Calculated properties

According to r2SCAN meta-GGA, Y₅PtTe₄(1 1 0) surface in I4/mmm, tetragonal (slab thickness = 8.9 Å) has a density of electronic states g(E) within roughly 0.2 eV on either side of the Fermi level of 0.657 states/eV per atom.

At the HSE12s level, Pd₂Au₆Al in C2/m, monoclinic shows a density of electronic states g(E) within roughly 0.2 eV on either side of the Fermi level of 0.237 states/eV per atom.

According to DFT (PBEsol), ordered Zr₀.₅Ti₀.₅As(112̄0) surface in P3̄m1, trigonal (slab thickness = 9.2 Å) has a density of electronic states g(E) within roughly 0.2 eV on either side of the Fermi level of 0.673 states/eV per atom.

At the DFT (PBEsol) level, Ti₄C₃Bi(112̄0) surface in R3̄m, rhombohedral (slab thickness = 4.7 Å) shows a density of electronic states g(E) within roughly 0.2 eV on either side of the Fermi level of 0.610 states/eV per atom.

According to DFT (PBEsol), Sc₂Co₃Ga(101̄0) surface in P6₃/mmc, hexagonal (slab thickness = 12.9 Å) has a density of electronic states g(E) within roughly 0.2 eV on either side of the Fermi level of 1.246 states/eV per atom, a spin polarization P close to the Fermi level of -22.80 % and a maximum local spin moment of 0.808 Bohr magnetons.

At the r2SCAN+SOC level, the (001) surface of La3PSe2 in Immm (6.4 Å film) shows a density of electronic states g(E) within roughly 0.2 eV on either side of the Fermi level of 0.365 states/eV per atom.

According to r2SCAN+SOC, SrPtCuAs₂(1 0 0) surface in P4/nmm, tetragonal (slab thickness = 6.5 Å) has a density of electronic states g(E) within roughly 0.2 eV on either side of the Fermi level of 0.514 states/eV per atom.

At the PBEsol+U level, a (100)-cut slab of LaSnO (thickness: approx. 10 Å, indexing: ordered cell) (remark: doubtful) shows a density of electronic states g(E) within roughly 0.2 eV on either side of the Fermi level of 0.239 states/eV per atom.

According to HSE06 hybrid DFT, the (10-10) surface of YZrP2 in R-3m (5.5 Å film) has a density of electronic states g(E) within roughly 0.2 eV on either side of the Fermi level of 0.594 states/eV per atom.

According to HSE06 hybrid DFT, a (101)-cut slab of Au₂SiTe₄ (film thickness ~10 Å, plane indexed on the ordered lattice, Se replacing the outermost Te atoms) has a density of electronic states g(E) within roughly 0.2 eV on either side of the Fermi level of 0.432 states/eV per atom.

According to SG4, Y₃CBi(1 0 1) surface in P4/mbm, tetragonal (slab thickness = 7.9 Å) has a density of electronic states g(E) within roughly 0.2 eV on either side of the Fermi level of 0.779 states/eV per atom.

According to r2SCAN+rVV10, Ni₃Sn(1 0 0) surface in I4/mmm, tetragonal (slab thickness = 7.5 Å) has a density of electronic states g(E) within roughly 0.2 eV on either side of the Fermi level of 1.156 states/eV per atom.

According to DFT-LDA, the (11-20) surface of Hf4C3 in R-3m (8.2 Å film) has a density of electronic states g(E) within roughly 0.2 eV on either side of the Fermi level of 0.490 states/eV per atom.

According to HISS, Sb₃Te₂Se₂(0 0 1) surface in C2/m, monoclinic (slab thickness = 14.3 Å) has a density of electronic states g(E) within roughly 0.2 eV on either side of the Fermi level of 0.234 states/eV per atom.

According to HSE06 hybrid DFT, RhCo(0 0 1) surface in I4₁/amd, tetragonal (slab thickness = 12.9 Å) has a density of electronic states g(E) within roughly 0.2 eV on either side of the Fermi level of 0.477 states/eV per atom, a spin polarization P close to the Fermi level of -57.20 % and a maximum local spin moment of 2.281 Bohr magnetons.

At the r2SCAN meta-GGA level, HoCo₂Si₂ in I4/mmm, tetragonal shows a density of electronic states g(E) within roughly 0.2 eV on either side of the Fermi level of 0.690 states/eV per atom, a spin polarization P close to the Fermi level of -27.91 % and a maximum local spin moment of 3.999 Bohr magnetons.

At the r2SCAN meta-GGA level, the (100) surface of W2B3 in Imm2 (4.5 Å film) shows a density of electronic states g(E) within roughly 0.2 eV on either side of the Fermi level of 0.371 states/eV per atom.

At the AM05 level, Rh₂Pt₃(1 0 1) surface in I4/mmm, tetragonal (slab thickness = 8.1 Å) shows a density of electronic states g(E) within roughly 0.2 eV on either side of the Fermi level of 1.948 states/eV per atom.

According to DFT (PBEsol), the (100) surface of SrPt2GaAl in I-4m2 (10.5 Å film) has a density of electronic states g(E) within roughly 0.2 eV on either side of the Fermi level of 0.473 states/eV per atom.

At the HSE06 hybrid DFT level, Ti₄AlSb(1 1 0) surface in C2/m, monoclinic (slab thickness = 3.4 Å) shows a density of electronic states g(E) within roughly 0.2 eV on either side of the Fermi level of 0.757 states/eV per atom.

At the HSE06 hybrid DFT level, Y₃Pt₂Ni(0 0 1) surface in P2₁/m, monoclinic (slab thickness = 10.5 Å) shows a density of electronic states g(E) within roughly 0.2 eV on either side of the Fermi level of 0.537 states/eV per atom.

According to r2SCAN meta-GGA, V₃WRu₂(0 1 0) surface in Cmmm, orthorhombic (slab thickness = 6.4 Å) has a density of electronic states g(E) within roughly 0.2 eV on either side of the Fermi level of 1.104 states/eV per atom.

At the HISS+SOC level, TaNbSn(1 0 0) surface in I4mm, tetragonal (slab thickness = 8.8 Å) shows a density of electronic states g(E) within roughly 0.2 eV on either side of the Fermi level of 0.501 states/eV per atom.

According to r2SCAN+SOC, Ag₂Cu₃Al(1 1 0) surface in P2/m, monoclinic (slab thickness = 9.4 Å) has a density of electronic states g(E) within roughly 0.2 eV on either side of the Fermi level of 0.322 states/eV per atom.